Within r²SCAN, the 14 non-hydroxyl O atoms (those within 4 Å of the defect) at interstitial H (charge -1; as a hydroxyl; nearest metals Ga at 2.3 Å, Ga at 2.3 Å, Ga at 2.4 Å, Ga at 2.5 Å and Ga at 2.9 Å) in amorphous Ga2O3 (remark: not checked against measurements; a learned potential made the glass; metals trap two of the electrons; includes a lasting rearrangement of the glass; without the cell's charged background, about 0.2 eV higher per unit of positive charge) is found to have a mean initial-state O 1s binding-energy shift (relative to the same atoms without the defect) of 0.04 eV.